Calculated properties

* gas-phase reaction ZnMe(SiMe3) → ZnMe + SiMe3: PBE0-D3(BJ) interatomic distance from zinc to the silicon atom of the leaving ligand in the reactant 2.372 Å, total bond order to the leaving ligand (Wiberg-Mayer analysis) 0.62, reciprocal of the compliance constant of the bond that breaks 128 N/m, net Bader charge on the leaving group in the reactant -0.06 e, non-ZPE-corrected dissociation energy to fragments in their unrelaxed geometries 279 kJ/mol
* the gas-phase reaction ZnMe(SiCl3) → ZnMe + SiCl3: PBE0-D3(BJ) interatomic distance from zinc to the silicon atom of the leaving ligand in the reactant 2.352 Å, total bond order to the leaving ligand (Wiberg-Mayer analysis) 0.51, reciprocal of the compliance constant of the bond that breaks 136 N/m, net Bader charge on the leaving group in the reactant -0.29 e, non-ZPE-corrected dissociation energy to fragments in their unrelaxed geometries 300 kJ/mol